Computed values

[RPBE] B19 IrW(0 0 1): adsorption energy of whole N2 in RPBE = -0.09 eV
[r2SCAN] orthorhombic PRuW (space group #62): shear modulus = 111 GPa, Young's modulus = 296 GPa
[r2SCANh] triclinic O47Pt8Sr8Te9 (space group #1), without spin polarization: formation energy = -1.51 eV per atom
[r2SCAN] Zr8C4O3 (space group R-3m): bulk modulus = 195 GPa
[r2SCAN] Ag13Zn2 (space group C2/m): net magnetic moment = 0.00 μB per atom
[r2SCAN] tetragonal NiS4Y5 (space group #87): bulk modulus = 85 GPa
[HSE06] cubic Cu4HfTe4 (space group #215): computed band gap = 2.14 eV
[r2SCAN+rVV10] tetragonal AsGa2Se (space group #123): density = 6.33 g/cm³, energy above competing phases = 275 meV/atom, cohesive energy = 3.24 eV/atom, states at Fermi level = 0.22 per eV per atom
[the study of adsorption in HSE06+D4 (starting from r2SCAN's structures)] monoclinic O4Y2(1 1 -1) (space group #12): adsorption energy of F by HSE06+D4 = 0.79 eV
[r2SCAN+rVV10] orthorhombic InLaO3(1 0 0) (space group #62) (remark: about 0.4 eV less on a face of like energy): semilocal electron affinity = 2.64 eV, semilocal ionisation energy = 6.17 eV
[r2SCAN] hexagonal CoSc6Te2 (space group #189): volume = 21.7 Å³ per atom
[PBEsol] cubic Ca3Ge4Ir4 (space group #217): volume = 19.6 Å³ per atom
[r2SCAN] tetragonal Ga2SSi (space group #115): volume = 21.6 Å³ per atom
[r2SCAN] rhombohedral InScTe2 (space group #166): volume = 30.8 Å³ per atom
[r2SCAN+rVV10] monoclinic CuGe2P3(1 1 -1) (space group #9): surface energy = 1.07 J/m²
[r2SCAN] La3BeAlS7 (space group P63): density = 4.04 g/cm³, energy above competing phases = -1 meV/atom, cohesive energy = 5.39 eV/atom
[r2SCAN] Sr2RuNbO6 (space group P21/c), (001) surface: surface energy = 1.32 J/m²
[r2SCAN] tetragonal Cd4Mg11SnTe16(1 1 0) (space group #121): surface energy = 0.28 J/m²
[r2SCAN] Zr4CuAl (space group P4/mmm), (110) surface: work function = 3.82 eV
[r2SCAN+rVV10] triclinic Li4Pd2Sn (space group #1): shear modulus = 25 GPa, Young's modulus = 66 GPa
[r2SCAN] tetragonal Ba7Bi3O2 (space group #139): elongation of the equilibrium shape = 1, flatness of the equilibrium shape = 1.17, share of the equilibrium shape on its main form of face = 29 %, mean surface energy of the equilibrium shape = 0.40 J/m², formation energy of a 5 nm particle = -1.579 eV per atom, sphericity of the equilibrium shape = 0.92
[the study of a defect (r2SCAN, against HSE06's band edges)] α-Mg2O4Si, N_{O} center: defect's formation energy in mid-gap, under the growth that favours it = 2.08 eV
[r2SCAN] Ti2BeSi2 (space group P4/mbm): density = 3.87 g/cm³, energy above competing phases = 194 meV/atom, cohesive energy = 4.98 eV/atom, states at Fermi level = 0.73 per eV per atom
[band alignment in G0W0 (on r2SCAN's bands)] orthorhombic B2Mg3O8Ti(1 0 0) (space group #26) (remark: a learned potential puts a cut that couldn't be used 0.20 J/m² lower): ionisation energy by G0W0 at the most stable face = 7.52 eV, electron affinity by G0W0 at the most stable face = 2.18 eV